First-principles data

Within r²SCAN, the V(O)^{×} defect (site 1 of 4) in YNbO4 [P21, monoclinic] (24-atom cell, from the pure elements) (remark: doubtful: it includes the strain energy of another functional's geometry) is found to have a defect formation energy of 5.56 eV.
a (100)-oriented delta-NbNi3 surface (6.4 Å film) was studied in LDA, where its DOS near E_F (about ±0.2 eV) equals 0.515 states/eV per atom.
Within PBEsol, CdZnSeS [R3m, rhombohedral] is found to have a unit-cell edge length a of 4.014 angstrom, a c-axis length of 20.11 angstrom, a density of 5.127 g/cm³, a nearest-neighbor distance averaged over all atoms of 2.437 angstrom and an average bond length from S to its 4 closest atoms of 2.432 angstrom.
Within PBE, a (10-10)-oriented delafossite InCuO2 surface (5.8 Å film) is found to have a surface energy per unit area of 1.18 J/m².
Within r²SCAN, Y2AlInN4 [Pmm2, orthorhombic] (remark: doubtful: the cell and its end members may not have kept one structure) is found to have an energy relative to the composition-weighted average of Y3InN4 and Al3InN4 in their Pmmm forms of 116.8 meV/atom.
Within PBE, a (001)-oriented S-phase MgCuAl2 surface (7.1 Å film) is found to have a DOS near E_F (about ±0.2 eV) of 0.499 states/eV per atom.
Experiment gives bulk CaCl2 (Pnnm) a band gap of 10.5 eV (single crystal, XPS and quantum yield). A two-dimensional (2D) nanosheet of CaCl2 [R-3m, rhombohedral] (2 layers) was studied in LDA, where its calculated minimum direct band gap equals 5.707 eV.
Within LDA, a (10-10)-oriented HfTiC2 surface [R-3m, rhombohedral] (4.6 Å film) is found to have a calculated band gap of 0.00 eV.
A (0001) surface slab of Ti3In (about 7 Å thick, with Ga for the outermost In) was studied in PBEsol, where its DOS near E_F (about ±0.2 eV) equals 1.466 states/eV per atom, its spin polarization near E_F equals 27.57 % and its maximum local spin moment equals 0.712 μB.
A two-dimensional (2D) nanosheet of α-PbO [P4/nmm, tetragonal] (2 layers) was studied in vdW-DF-C09, where its cleaving energy equals 0.45 J/m².
Within PBEsol, Hf substituting for Zr in BaSrZrTiO6 [P42/m] (1 in 4) (remark: doubtful) is found to have a substitutional energy of -0.22 eV.
AlIn2GaAs2Sb2 [Pmm2, orthorhombic] was studied in PBE+D3(BJ), where its calculated band gap equals 0.00 eV.
Within r²SCAN, a (11-20)-oriented Y4AgHg2In surface [R-3m, rhombohedral] (10.3 Å film) is found to have a calculated band gap of 0.00 eV.
The V(S)^{×} defect (site 2 of 3) in TiSnS3Se [P3m1, trigonal] (under +1.6% of biaxial strain in the (0001) plane, 24-atom cell) was studied in PBE+rVV10L (remark: doubtful: the moment doesn't fit the electron count, so bands are partly filled on this k-mesh), where its total spin magnetic moment of the cell equals 1.849 μB and its maximum local spin moment equals 0.498 μB.
Within MEAM (force field), a (001)-oriented Pd2Ni3 surface [Immm, orthorhombic] (6.8 Å film) is found to have a surface energy per unit area of 1.82 J/m².
MnSb4 [P-1, triclinic] was studied in RPBE, where its total magnetic moment per atom equals 0.62 μB/atom.
a (100)-oriented SiGeN2O surface [P21, monoclinic] (4.8 Å film) was studied in SevenNet-0+D3(BJ) (machine-learned potential), where its surface energy per unit area equals 1.80 J/m².
Within PBE+D3(BJ), a substitutional vanadium impurity at the Zr site in Ti2ZrS6 [P-3m1, trigonal] (1 in 4) (remark: doubtful) is found to have a total spin magnetic moment of the cell of 0.320 μB and a maximum local spin moment of 0.475 μB.
Within r²SCAN, a (100)-oriented SrZrAg2Ga2 surface [Imm2, orthorhombic] (6.4 Å film) (remark: doubtful: it includes the strain energy of another functional's geometry) is found to have a surface energy per unit area of 1.19 J/m².
a (110)-oriented LaNiSi surface [I41md, tetragonal] (7.3 Å film) was studied in r²SCAN, where its electron work function equals 3.37 eV.
Within PBE, Li3PSe4 [I-42m, tetragonal] is found to have a density of 3.240 g/cm³, a nearest-neighbor distance averaged over all atoms of 2.370 angstrom, a unit-cell edge length a of 5.963 angstrom, a c-axis length of 10.60 angstrom and an average distance from Se to the nearest atom of 2.239 angstrom.
Al2NP [P3m1, trigonal] was studied in PBEsol, where its unit-cell edge length a equals 3.455 angstrom and its c-axis length equals 5.780 angstrom.
a (11-20)-oriented delafossite AgInO2 surface (4.9 Å film) was studied in LAK, where its EA equals 4.28 eV.
The In(Si) defect in full-Heusler Co2FeSi (1 in 8) was studied in LDA (remark: doubtful), where its DOS near E_F (about ±0.4 eV) equals 0.880 states/eV per atom and its spin polarization near E_F equals -47.39 %.
CsCaBrCl2 [P4/mmm, tetragonal] was studied in r²SCAN (remark: doubtful: it includes the strain energy of another functional's geometry), where its energy relative to the composition-weighted average of CsCaBr3 and CsCaCl3 in their Pm-3m forms equals 3.439 meV/atom.
a (110)-oriented Fe3CoB2 surface [Fmm2, orthorhombic] (3.5 Å film) was studied in LDA, where its electron work function equals 4.79 eV.
Experimentally, Na2S (Fm-3m) has a formation enthalpy of -364.8 kJ/mol, or -1.26 eV/atom (298 K). Within PBE, Na2S [Pnma, orthorhombic] is found to have a formation energy from the elements of -1.05 eV per atom.
Experiment gives Cd (phase not stated) a mean surface energy of 0.675 J/m² (563 to 573 K). Within RPBE, a (0001)-oriented hcp Cd surface [P63/mmc, hexagonal] (13.2 Å film) is found to have a surface energy per unit area of 0.13 J/m².
Within PBE+D3(BJ), the V(Se)^{×} defect (site 3 of 5) in CdZn4Se5 [Cm, monoclinic] (30-atom cell, from the pure elements) (remark: doubtful: it includes the strain energy of another functional's geometry) is found to have a defect formation energy of 3.43 eV.
CoPdNi [P3m1, trigonal] was studied in EAM (force field), where its volume equals 12.6 Å3/atom.
Within PBEsol, a (0001)-oriented A-type Gd2O3 surface (11.7 Å film) is found to have a surface energy per unit area of 0.86 J/m².
a (11-20)-oriented BaHfO2 surface [R3m, rhombohedral] (3.7 Å film) was studied in PBE (remark: doubtful: it includes the strain energy of another functional's geometry), where its surface energy per unit area equals 0.08 J/m².